DFT results

Crystal & Space group & Theory & Result \\
\hline
I4O12Sn & P-1, triclinic & r2SCAN+rVV10 & occupation n_2p per O atom 4.9; O 2p-band center vs. VBM (occupied states) -2.45 eV \\
HgAs & R-3m & r2SCAN+rVV10 & splitting of the top two valence bands 0.56 eV \\
AlCoFeNi & F-43m, cubic & r2SCAN meta-GGA & Fe local moment 3.13 Bohr magnetons; Co local moment 1.72 Bohr magnetons; Ni local moment 0.71 Bohr magnetons; Al local moment -0.03 Bohr magnetons \\
Sn3S4 & R-3m & r2SCAN+rVV10 & wavelength of the reflectance dip 700 nm; reflectivity at the dip wavelength 20 % \\
YbCr2Al20 & Fd-3m & r2SCAN meta-GGA & J_s 0.10 T; Fermi-level spin polarization 9 % \\
CrRh6Ti & P4/mmm, tetragonal & r2SCAN meta-GGA & occupation n_3d per Ti atom 2.7; E_F-referenced center of mass of the occupied Ti 3d partial DOS -2.50 eV; occupation n_3d per Cr atom 4.9; E_F-referenced center of mass of the occupied Cr 3d partial DOS -2.31 eV; occupation n_4d per Rh atom 8.2; E_F-referenced center of mass of the occupied Rh 4d partial DOS -2.97 eV \\
CuOZr3 & Cmcm, orthorhombic & r2SCAN meta-GGA & K_0 150 GPa \\
Hf2PdPt9 & P4/mmm & r2SCAN meta-GGA & imaginary dielectric function ε_2 (interband only) at 3 eV 17; imaginary dielectric function ε_2 (interband only) at 5 eV 11 \\
La4Ir2Sn3Ge2 & C2/m & r2SCAN meta-GGA & partial DOS of Ge 4p states at E_F per eV and Ge atom 0.28 \\
Ba2Pd3Si5 & Ibam, orthorhombic & r2SCAN meta-GGA & L* (CIELAB colour) 75; CIE a* 0.00; color parameter b* 7; chroma in the CIE L*a*b* colour space 7 \\
Pb5(PO4)3F & P63/m & r2SCAN shifted to the HSE06 gap + spin-orbit coupling & n(0) 1.98; high-frequency dielectric constant ε_∞ 3.93; refractive index at 589 nm 2.03; static electronic birefringence 0.005; birefringence Δn at 589 nm 0.005; Abbe number (ν_d) 28 \\
NaTl2AsF6 & Fm-3m & r2SCAN meta-GGA & energy above hull (E_hull) 53 meV atom⁻¹; E_coh 3.55 eV per atom; density 6.41 g/cm3; ΔH_f (incl. SOC) -2.175 eV per atom \\